Calculated properties

With HSE06 hybrid DFT, we obtain for the (110) surface of SrRhZn (space group Pnma) (7.7 Å film) (remark: doubtful: it includes the strain energy of another functional's geometry) a γ$_{surf}$ of 0.88 J/m2.
With DFT-LDA, we obtain for the (110) surface of Ir3Ni (space group Pmmm) (8.7 Å film) (remark: doubtful: it includes the strain energy of another functional's geometry) a γ$_{surf}$ of 3.18 J/m2.
Calculations on the (110) surface of PtAu3 (space group Pmmm) (4.6 Å film) with GGA-PBEsol yield a γ$_{surf}$ of 1.24 J/m2.
Calculations on the (100) surface of LaZnAl (space group Imm2) (thickness t = 6.9 Å) with r2SCAN meta-GGA yield a γ$_{surf}$ of 1.15 J/m2.
With DFT-LDA, we obtain for the (110) surface of AgSnSb (space group F$\bar{4}$3m) (thickness t = 11.9 Å) (remark: doubtful: it includes the strain energy of another functional's geometry) a γ$_{surf}$ of 0.62 J/m2.
Calculations on the (0001) surface of Ta$_{2}$W (space group P$\bar{3}$m1) (thickness t = 8.5 Å) with HSE06 hybrid DFT (remark: doubtful: it includes the strain energy of another functional's geometry) yield a γ$_{surf}$ of 3.11 J/m2.
With N12, we obtain for the (010) surface of VMo$_{3}$ (space group Immm) (thickness t = 8.7 Å) (remark: doubtful: it includes the strain energy of another functional's geometry) a γ$_{surf}$ of 3.08 J/m2.
With HSE06 hybrid DFT, we obtain for the (11-20) surface of NaCd4As3 (space group R-3m) (6.7 Å film) (remark: doubtful: it includes the strain energy of another functional's geometry) a γ$_{surf}$ of 0.52 J/m2.